DFT results

Compound	Space group	Method	Result
In₂RhBa₈	C2/m, No. 12	DFT (r2SCAN)	In 5p orbital occupancy per atom 3.6; In 5p-band center vs. EF (occupied states) -0.76 eV
CsTlNpSe3	P21/m	r2SCAN+rVV10	Cs 5p orbital occupancy per atom 5.9; occupied Cs 5p band center relative to the valence band maximum -8.42 eV; Tl 6s orbital occupancy per atom 1.8; occupied Tl 6s band center relative to the valence band maximum -4.07 eV; Tl 6p orbital occupancy per atom 1.1; Np 6d orbital occupancy per atom 2.3
VNiRbO₄	R-3, No. 148	r2SCAN+U	O 2p orbital occupancy per atom 5.0; occupied O 2p band center relative to the valence band maximum -2.43 eV
Ga₆Pu	P4/nbm, No. 125	DFT (r2SCAN)	Pu 6d orbital occupancy per atom 2.4; Pu 6d-band center vs. EF (occupied states) -3.20 eV; Pu 5f orbital occupancy per atom 5.5; Pu 5f-band center vs. EF (occupied states) -0.69 eV; Ga 4s orbital occupancy per atom 1.0; Ga 4s-band center vs. EF (occupied states) -6.44 eV
ScHgRbTe₃	Cmcm, No. 63	r2SCAN+rVV10	Rb 4p orbital occupancy per atom 6.0; occupied Rb 4p band center relative to the valence band maximum -11.70 eV; Hg 5d orbital occupancy per atom 9.9; occupied Hg 5d band center relative to the valence band maximum -7.43 eV; Sc 3d orbital occupancy per atom 1.6; occupied Sc 3d band center relative to the valence band maximum -2.33 eV
Cs₂KRhC₆N₆	P2₁/c, No. 14	DFT (r2SCAN)	Cs 5p orbital occupancy per atom 6.0; occupied Cs 5p band center relative to the valence band maximum -5.84 eV; K 3p orbital occupancy per atom 6.0; occupied K 3p band center relative to the valence band maximum -10.34 eV; Rh 4d orbital occupancy per atom 7.7; occupied Rh 4d band center relative to the valence band maximum -2.27 eV
cubic elpasolite YKCs₂F₆	-	DFT (r2SCAN)	F 2p orbital occupancy per atom 5.7; occupied F 2p band center relative to the valence band maximum -0.52 eV
Ir₂HfSi₂	I4/mmm, No. 139	DFT (r2SCAN)	Hf 5d orbital occupancy per atom 3.0; Hf 5d-band center vs. EF (occupied states) -3.16 eV; Ir 5d orbital occupancy per atom 8.1; Ir 5d-band center vs. EF (occupied states) -4.13 eV; Si 3p orbital occupancy per atom 2.9; Si 3p-band center vs. EF (occupied states) -5.27 eV
AgBa₆O₂	C2/c, No. 15	r2SCAN+rVV10	Ba 5p orbital occupancy per atom 5.9; Ba 5p-band center vs. EF (occupied states) -14.32 eV; Ag 4d orbital occupancy per atom 9.9; Ag 4d-band center vs. EF (occupied states) -4.93 eV; O 2p orbital occupancy per atom 5.3; O 2p-band center vs. EF (occupied states) -3.88 eV
Ba2Zn7In	P-4m2	DFT (r2SCAN)	Ba 5p orbital occupancy per atom 6.0; Ba 5p-band center vs. EF (occupied states) -13.55 eV; Zn 3d orbital occupancy per atom 10; Zn 3d-band center vs. EF (occupied states) -7.31 eV; In 5s orbital occupancy per atom 1.7; In 5s-band center vs. EF (occupied states) -5.38 eV
NbMgTeO₆	P-31c, No. 163	DFT (r2SCAN)	Nb 4d orbital occupancy per atom 2.5; Nb 4d-band center vs. EF (occupied states) -5.58 eV; Te 5s orbital occupancy per atom 1.1; Te 5s-band center vs. EF (occupied states) -9.60 eV; Te 5p orbital occupancy per atom 1.4; Te 5p-band center vs. EF (occupied states) -7.45 eV
Al₃Pt₁₂Fe	P4/mmm, No. 123	DFT (r2SCAN)	Fe 3d orbital occupancy per atom 6.4; Fe 3d-band center vs. EF (occupied states) -4.13 eV; Pt 5d orbital occupancy per atom 8.9; Pt 5d-band center vs. EF (occupied states) -3.64 eV; Al 3p orbital occupancy per atom 2.1; Al 3p-band center vs. EF (occupied states) -5.07 eV
InNi₂Ge	P2₁/m, No. 11	DFT (r2SCAN)	Ni 3d orbital occupancy per atom 8.9; Ni 3d-band center vs. EF (occupied states) -2.08 eV; In 5s orbital occupancy per atom 1.2; In 5s-band center vs. EF (occupied states) -5.50 eV; In 5p orbital occupancy per atom 2.1; In 5p-band center vs. EF (occupied states) -3.47 eV
Pt₈Ba₂P	Amm2, No. 38	DFT (r2SCAN)	Ba 5p orbital occupancy per atom 6.0; Ba 5p-band center vs. EF (occupied states) -12.65 eV; Pt 5d orbital occupancy per atom 9.0; Pt 5d-band center vs. EF (occupied states) -3.06 eV; P 3p orbital occupancy per atom 3.5; P 3p-band center vs. EF (occupied states) -5.51 eV
K3CmO3	Imma	DFT (r2SCAN)	O 2p orbital occupancy per atom 5.1; occupied O 2p band center relative to the valence band maximum -2.06 eV
C₈H₄MnO₄	P2/c, No. 13	r2SCAN+rVV10	Mn 3d orbital occupancy per atom 5.2; occupied Mn 3d band center relative to the valence band maximum -1.61 eV; H 1s orbital occupancy per atom 0.7; occupied H 1s band center relative to the valence band maximum -6.64 eV; C 2p orbital occupancy per atom 2.5; occupied C 2p band center relative to the valence band maximum -5.78 eV
Fe₄P₆ON₁₂	I-43m, No. 217	DFT (r2SCAN)	N 2p orbital occupancy per atom 4.3; occupied N 2p band center relative to the valence band maximum -5.37 eV
In₂SrCl₈	P2/c, No. 13	r2SCAN+rVV10	In 5s orbital occupancy per atom 0.8; occupied In 5s band center relative to the valence band maximum -5.96 eV; In 5p orbital occupancy per atom 1.3; Cl 3p orbital occupancy per atom 5.5; occupied Cl 3p band center relative to the valence band maximum -1.18 eV
La2InAl	Imm2	DFT (r2SCAN)	La 5d orbital occupancy per atom 2.3; La 5d-band center vs. EF (occupied states) -1.44 eV; La 4f orbital occupancy per atom 0.1; La 4f-band center vs. EF (occupied states) -0.93 eV; In 5s orbital occupancy per atom 1.1; In 5s-band center vs. EF (occupied states) -5.50 eV
ZrHgTlF₇	Cmcm, No. 63	DFT (r2SCAN)	Zr 4d orbital occupancy per atom 1.5; occupied Zr 4d band center relative to the valence band maximum -3.32 eV; F 2p orbital occupancy per atom 5.6; occupied F 2p band center relative to the valence band maximum -2.27 eV
elpasolite EuKCs₂F₆	-	DFT (r2SCAN)	Cs 5p orbital occupancy per atom 5.9; occupied Cs 5p band center relative to the valence band maximum -6.74 eV; K 3p orbital occupancy per atom 6.0; occupied K 3p band center relative to the valence band maximum -10.72 eV; Eu 5d orbital occupancy per atom 1.1; occupied Eu 5d band center relative to the valence band maximum -3.26 eV
La6CuTe5	C2/m	r2SCAN+rVV10	La 5d orbital occupancy per atom 2.2; La 5d-band center vs. EF (occupied states) -2.50 eV; La 4f orbital occupancy per atom 0.2; La 4f-band center vs. EF (occupied states) -2.21 eV; Cu 3d orbital occupancy per atom 9.6; Cu 3d-band center vs. EF (occupied states) -3.06 eV
defect chalcopyrite zinc aluminum telluride	-	r2SCAN+rVV10	Zn 3d orbital occupancy per atom 10; occupied Zn 3d band center relative to the valence band maximum -6.76 eV; Al 3p orbital occupancy per atom 1.8; Te 5s orbital occupancy per atom 1.7; occupied Te 5s band center relative to the valence band maximum -10.84 eV; Te 5p orbital occupancy per atom 4.5
Hf6IrSe2	P-62m	DFT (r2SCAN)	Hf 5d orbital occupancy per atom 3.2; Hf 5d-band center vs. EF (occupied states) -2.45 eV; Ir 5d orbital occupancy per atom 7.8; Ir 5d-band center vs. EF (occupied states) -3.87 eV; Se 4p orbital occupancy per atom 4.3; Se 4p-band center vs. EF (occupied states) -6.01 eV